CaMn3Br8 in R-3m, #166
functional: r²SCAN+U+rVV10
mh* (ab plane): 2.3 mₑ

CsAu3S2 in P-3m1, #164
functional: r²SCAN+rVV10
mh* (ab plane): 0.45 mₑ
hole effective mass along c: 1.4 mₑ

Cs3ReH8 in I-42m
functional: r²SCAN
mh* (ab plane): 12 mₑ
hole effective mass along c: 7.8 mₑ

BaSbTe3 in P2_12_12_1, #19
functional: r²SCAN+rVV10
hole effective mass along c: 0.40 mₑ
hole effective mass along [100]: 0.63 mₑ
mh* along b: 1.3 mₑ

LuMnF6 in I4/mmm, #139
functional: r²SCAN+U
mh* (ab plane): 5.1 mₑ
hole effective mass along c: 0.59 mₑ

Ac2TeSe2 in P-3m1, #164
functional: r²SCAN+rVV10
mh* (ab plane): 0.70 mₑ
hole effective mass along c: 0.37 mₑ

RbCuWS4 in P21/m
functional: r²SCAN+rVV10
mh* along b: 0.93 mₑ
hole effective mass along [100]: 1.5 mₑ
out-of-plane hole effective mass (⊥ ab): 3.9 mₑ

BaMg2N2 in I4/mmm, #139
functional: r²SCAN
mh* (ab plane): 1.1 mₑ
hole effective mass along c: 0.91 mₑ

Li2FeO2 in C2/m, #12
functional: r²SCAN+U
mh* along b: 3.0 mₑ

CsCuF6 in R-3m, #166
functional: r²SCAN
mh* (ab plane): 5.3 mₑ
hole effective mass along c: 12 mₑ

Ba2VO4 in Pnma, #62
functional: r²SCAN+U
hole effective mass along [100]: 15 mₑ
mh* along b: 17 mₑ
hole effective mass along c: 21 mₑ

CaSn2F6 in C2/c, #15
functional: r²SCAN
mh* along b: 0.79 mₑ
m*h (4° off [10−1]): 2.0 mₑ
m*h (28° off [101]): 4.9 mₑ